First-principles data

amorphous SiO2 with a surface OH density of 4.1 nm⁻², band of the Hf-N stretch of N bonded to two C and Hf (mixed with the skeletal bend at N bonded to two C and Hf; the lower in wavenumber of 2 such; one mode per cell) at the reacting site before the step O-H* + O-Hf(C5H5)(NMe2)2* → (O)2Hf(C5H5)(NMe2)* + HNMe2 (earlier: HfCp(NMe2)3 binds at O-H and loses NMe2 as HNMe2), simulation cell of 1.5 nm² by PBEsol (remark: not checked against measurements; one small patch, and a learned potential made the glass; rough, from few k-points) → infrared intensity (per cell, summed over both in-plane directions) 84 km/mol
β-Si3N4(0001) functionalized with NH2 at 6.0/nm² and NH at 6.0/nm², band of the C-C stretch of CH3 bonded to C (mixed with the wag of CH2 bonded to C and Si; one mode per cell) at the reacting site after the step N-H* + Si(nPr)Cl3 → N-Si(nPr)Cl2* + HCl, simulation cell of 1.5 nm² by PBEsol (remark: not checked against measurements; the product may have lower forms) → infrared intensity (per cell, field normal to the surface) 0.3 km/mol
Si(001)-2×1 surface without adsorbates, band of the umbrella of SiH3 bonded to Si (one mode per cell) at the reacting site after the step SiH4(g) → SiH3* + H* (at the two atoms of one dimer (bare Si and bare Si)), simulation cell of 2.4 nm² by PBEsol (remark: not checked against measurements; the product may have lower forms; rough, from few k-points) → infrared intensity (per cell, summed over both in-plane directions) 170 km/mol
otherwise H-covered Ge(001)-2×1, band of the antisymmetric Ge-H stretch of GeH3 bonded to Ge (2 modes per cell) at the reacting site before the step GeH3* → GeH* + H2(g) (at the two atoms of one dimer (Ge-GeH3 and Ge-H)), 2.6 nm² cell by PBEsol (remark: not checked against measurements; rough, from few k-points) → infrared intensity (per cell, summed over both in-plane directions) 290 km/mol
hydroxylated m-HfO2(001) (7.6 μ-OH per nm²), band of the antisymmetric Si-C stretch of CH3 bonded to Si (mixed with the rock of CH3 bonded to Si; one mode per cell) at the reacting site after the step O-H* + SiMe3(NMe2) → O-SiMe3* + HNMe2, simulation cell of 1.1 nm² by r2SCAN+rVV10 (remark: not checked against measurements; the product may have lower forms) → infrared intensity (per cell, field normal to the surface) 0.0 km/mol